- Bi2Sb2Te3 [R-3m]: HSE06 with spin-orbit coupling narrowing of HSE06's band gap by spin-orbit coupling 0.00 eV, band gap by HSE06 without spin-orbit coupling 0.00 eV
- LiSn2N3 [Cmc21]: DFT-HSE06 theoretical least direct gap 2.06 eV, density 5.66 g/cm³, energy above competing phases 109 meV/atom
- TiVRuAl [F4̄3m]: DFT-r2SCAN volume 14.5 Å³/atom
- BaTh₂O₂N₂ [R3̄m]: DFT-r2SCAN volume 17.8 Å³/atom